Calculated properties

compound, symmetry, system, functional, remark, result
LaY₂Lu₃O₉, Cm, "neutral Laᵢ center, 30-atom supercell, referenced to the pure elements", PBEsol, -, formation enthalpy 6.02 eV
Co₄InSe₈, F-43m, "neutral Va(Co) center, 26-atom supercell, referenced to the pure elements", LDA, doubtful: it includes the strain energy of another functional's geometry, formation enthalpy 2.05 eV
Ba₃Sr₄O₇, Immm, "Ca(Sr) center (site 2 of 2), substituted fraction x = 1/8", HSE06, -, substitutional energy -0.02 eV
ordered Ga₀.₅Al₁.₅NAs, Pm, -, HSE06, -, density of electronic states g(E) within roughly 0.4 eV on either side of the Fermi level 0.011 states/eV per atom
Si₅Ge₃SnC, Cm, -, PET-OMAD-S (machine-learned potential), -, longitudinal sound velocity vl (polycrystalline) 5.988 km s⁻¹; transverse sound velocity vt of the polycrystalline aggregate 3.380 km s⁻¹; Debye temperature from elastic wave velocities 414.9 K
ordered In₀.₂Ga₀.₈As₀.₂Sb₀.₈, Cm, "neutral Va(Ga) center (site 2 of 4), 30-site supercell", LDA, doubtful, M_tot per cell 0.000 μB; largest local spin magnetic moment μ_spin 0.000 μB
KLiSO4, P63, "neutral Li vacancy, 42-atom cell, from the pure elements", vdW-DF-C09, doubtful: it includes the strain energy of another functional's geometry, formation enthalpy 5.38 eV
Mg₆La₂Si₃, P31m, "neutral Va(La) center, 66-site supercell", rSCAN, -, density of electronic states g(E) within roughly 0.4 eV on either side of the Fermi level 0.276 states/eV per atom